Computed values

| formula | symmetry | case | theory | calculated band gap [eV] |
|---|---|---|---|---|
| Na2MgHgF6 | R3 | -1% uniaxial strain along [1-100] | revTPSS | 3.20 |
| NaNbO2 | P63/mmc | - | MGGAC | 1.89 |
| trigonal ordered AlP₀.₂₅As₀.₂₅Sb₀.₅ | P3m1 | - | r²SCAN+D3(BJ)-ATM | 0.80 |
| monoclinic ScFePt₂ | C2/m | - | PBEsol+DMFT | 0.00 |